DFT results

Calculations on B on Al's site next to B on Al's site in wurtzite AlN (P63mc) (charge -1, spin 1/2, about C1 symmetry, nucleus: N with 1 B at 1.58 Å and 3 Al at 1.91 to 1.92 Å, 1.58 Å from the atom with the most spin) with r²SCAN on HSE06 geometries (remark: this charge is never the stable one) yield a quadrupolar coupling constant CQ for nitrogen-14 of 1.43 MHz and a net unpaired spin inside the atomic Voronoi polyhedron of 0.045 electrons.